Pd₇Cd (space group Fm-3m), ε_[110] = -1.2%, uniaxial; r2SCAN; calculated VBM–CBM gap: 0.0 eV
Zr₃Al (space group P6₃/mmc); PBEsol; calculated VBM–CBM gap: 0.0 eV [lab value: Zr3Al (Pm-3m): band gap = 0 eV (a metal, no gap)]
Cu₄SnGeS₆ (space group Cm); HSEsol; calculated VBM–CBM gap: 0.6 eV
SrCa₃Te₂S₂ (space group Cmmm); AK13; calculated VBM–CBM gap: 3.1 eV
CoNi₂Zn₃ (space group P4/mmm); HSE06; calculated VBM–CBM gap: 0.0 eV
AuCuIn₂Te₄ (space group I-42m); B3LYP; calculated VBM–CBM gap: 0.5 eV
Zn₄SSe₂Te (space group I-42m), ε_[001] = -2%, uniaxial; HSE06; calculated VBM–CBM gap: 2.3 eV
Cd₂AsP₃ (space group C2); GW (G0W0 from PBE); calculated VBM–CBM gap: 1.0 eV
Ca₂Cu₂PAs (space group P-6m2); BEEF-vdW (remark: doubtful: the gap is so narrow that the bands may be crossed or inverted); calculated VBM–CBM gap: 0.1 eV
TiSnTe (space group P4/nmm), lattice parameters set to ZrSnTe values; HSE06; calculated VBM–CBM gap: 0.0 eV
α-magnesium sesquicarbide; HSE06; calculated VBM–CBM gap: 2.4 eV
Mg₄SSe₃ (space group R3m); TASK; calculated VBM–CBM gap: 5.0 eV